Computed values

Calculations on WRh5 (space group P-62m) with r²SCAN yield a shear modulus of 130 GPa and a Young's modulus E of 340 GPa.
With r2SCAN+rVV10, we obtain for AgCuZnGeTe4 (space group I-4) a shear modulus of 20 GPa and a Young's modulus E of 54 GPa.
Calculations on MgAl$_{2}$GeN$_{4}$ (space group Pmn2$_{1}$) with r²SCAN yield a shear modulus of 111 GPa and a Young's modulus E of 278 GPa.
Calculations on Cu$_{6}$TaNbSe$_{8}$ (space group P-4m2) with r²SCAN yield a shear modulus of 25 GPa and a Young's modulus E of 61 GPa.
With r²SCAN, we obtain for Zr$_{3}$BiN (space group Cmcm) a shear modulus of 53 GPa and a Young's modulus E of 141 GPa.
Calculations on Y$_{4}$BSe$_{3}$ (space group Cmmm) with r²SCAN yield a shear modulus of 55 GPa and a Young's modulus E of 133 GPa.
With r²SCAN, we obtain for Hf$_{2}$Co (space group I4/mcm) a shear modulus of 41 GPa and a Young's modulus E of 111 GPa.
Calculations on Ca$_{4}$CdTl$_{3}$ (space group I4/mmm) with r²SCAN yield a shear modulus of 23 GPa and a Young's modulus E of 57 GPa.
With r²SCAN, we obtain for Ba$_{7}$Ir$_{6}$O$_{19}$ (space group C2/m) a shear modulus of 48 GPa and a Young's modulus E of 125 GPa.
Calculations on Mg2VF6 (space group P42/mnm) with r2SCAN+U yield a shear modulus of 46 GPa and a Young's modulus E of 120 GPa.
With r²SCAN, we obtain for FeNi$_{7}$ (space group P4/mmm) a shear modulus of 104 GPa and a Young's modulus E of 269 GPa.
With r²SCAN, we obtain for Sm$_{2}$Pt$_{2}$O$_{7}$ (space group Fd-3m) a shear modulus of 94 GPa and a Young's modulus E of 246 GPa.
Calculations on Ti$_{2}$Al$_{3}$ (space group P4/m) with r²SCAN yield a shear modulus of 87 GPa and a Young's modulus E of 209 GPa.
Calculations on NaSbI$_{4}$ (space group P2/c) with r2SCAN+rVV10 yield a shear modulus of 6 GPa and a Young's modulus E of 16 GPa.
Calculations on AlB2-type YbSi$_{2}$ with r²SCAN yield a shear modulus of 40 GPa and a Young's modulus E of 103 GPa.
Calculations on La$_{2}$InSb$_{4}$ (space group P-4m2) with r2SCAN+rVV10 yield a shear modulus of 32 GPa and a Young's modulus E of 80 GPa.
With r²SCAN, we obtain for Ba$_{3}$Sr$_{4}$O$_{7}$ (space group Immm) a shear modulus of 46 GPa and a Young's modulus E of 116 GPa.
With r²SCAN, we obtain for BaTa7O9 (space group P4/mmm) a shear modulus of 148 GPa and a Young's modulus E of 367 GPa.
With r2SCAN+rVV10, we obtain for Ba$_{2}$ZnIn$_{3}$ (space group Cm) a shear modulus of 24 GPa and a Young's modulus E of 58 GPa.
Calculations on Sc$_{3}$Ge$_{2}$S (space group Immm) with r²SCAN yield a shear modulus of 34 GPa and a Young's modulus E of 91 GPa.
With r²SCAN, we obtain for Rb3InSb2 (space group Ibam) a shear modulus of 7 GPa and a Young's modulus E of 18 GPa.
Calculations on Sc$_{3}$SiN (space group Cmcm) with r²SCAN yield a shear modulus of 83 GPa and a Young's modulus E of 201 GPa.
With r²SCAN, we obtain for Y3Bi2Te (space group I4/mmm) a shear modulus of 37 GPa and a Young's modulus E of 91 GPa.
Calculations on FeCo2 (space group I4/mmm) with r²SCAN yield a shear modulus of 120 GPa and a Young's modulus E of 300 GPa.
With r²SCAN, we obtain for HfTiInN (space group P-3m1) a shear modulus of 100 GPa and a Young's modulus E of 246 GPa.
With r2SCAN+rVV10, we obtain for TlAgCdTe$_{3}$ (space group Cm) a shear modulus of 12 GPa and a Young's modulus E of 33 GPa.
With r²SCAN, we obtain for CaMgGe2O6 (space group C2/c) a shear modulus of 59 GPa and a Young's modulus E of 148 GPa.
With PBEsol, we obtain for Nb$_{6}$Mo$_{5}$Pt (space group Immm) a shear modulus of 97 GPa and a Young's modulus E of 255 GPa.
With r²SCAN, we obtain for Zr8O2N3 (space group R-3m) a shear modulus of 59 GPa and a Young's modulus E of 159 GPa.
Calculations on Sr$_{2}$Ag (space group C2/m) with r²SCAN yield a shear modulus of 10 GPa and a Young's modulus E of 25 GPa.
With r²SCAN, we obtain for MoPt$_{4}$ (space group I4/m) a shear modulus of 116 GPa and a Young's modulus E of 307 GPa.
Calculations on Cd$_{5}$SeS$_{4}$ (space group Cmc2$_{1}$) with r2SCAN+rVV10 yield a shear modulus of 15 GPa and a Young's modulus E of 43 GPa.